Calculated properties

We ran HSE06 on the F-Be pair (F_i–Be_Si) in 4H-SiC (lowest formation energy configuration for each q) (remark: the pair may not be bound; its two charges lie on unlike sites or axes; it may have changed its form; not checked against measurements) and found that its thermodynamic transition level (-1/-3) relative to the valence band maximum, uniaxial stress along [100] giving +1% strain, energetically preferred orientation is 2.719 eV.